First-principles data

DFT-HSE06 gives WTa2Ge2Si4 (C222, #21) a DOS near E_F (about ±0.2 eV) of 0.150 states/eV per atom. PET-OMat-S (machine-learned potential) gives ZrCuGa (F-43m) a bulk elastic modulus of 110 GPa.